Calculated properties

r2SCAN+U gives Mg4WO5 (R-3m, #166) a calculated density of 6.35 g cm⁻³, an energy relative to competing phases of 283 meV/atom and a density of states at the Fermi level of 0.06 per eV per atom.
r2SCAN predicts that silver gallium sulfide (Pmc2_1, #26) has a calculated density of 4.66 g cm⁻³, an energy relative to competing phases of 17 meV/atom and a cohesive energy of 3.52 eV per atom. In experiments on AgGaS2 (chalcopyrite, I-42d), the density is 4.72 g/cm³ (X-ray).